Computed values

DFT (r2SCAN) predicts that trigonal Ag$_2$As$_2$BaSr in P$\bar{3}$m1 has a r2SCAN gap without the coupling of 0.31 eV.